Computed values

compound	case	method	remark	barrier to jump into a neighbouring Ni vacancy [eV]
Mo substituted at the Ni position in non-crystalline Ni55W45	mean over sites	r2SCAN	not checked against measurements; a learned potential made the glass; only 1 site gave a value; sites were chosen for an easy hop of the host's atom	0.21
Al substituted at the Ni position in non-crystalline Ni55W45	mean over sites	RPBE on r²SCAN geometries	not checked against measurements; a learned potential made the glass; only 1 site gave a value; sites were chosen for an easy hop of the host's atom	0.06